DFT results

Q: What does r2SCAN give for a neutral interstitial F atom in tetragonal As2 Cd1 La2 O2 Zn1 (P4̄m2) (32-atom cell, μ_i = μ_i(pure element)) (remark: doubtful: the cell, or its vacuum, may be too small for this result)?
A: The formation enthalpy is -2.35 eV.

Q: What does LDA give for ScCo2ZnGe2 (P-3m1)?
A: The DOS near E_F (about ±0.4 eV) is 0.665 states/eV per atom.

Task: estimate the PBEsol result for orthorhombic Au1 La1 S1 Sr1 Te2 (Cmcm).
Answer: bulk elastic modulus 50 GPa

Q: What does PBEsol give for Ti2TaGe6 (C222)?
A: The mean atomic volume is 15.6 Å³/atom.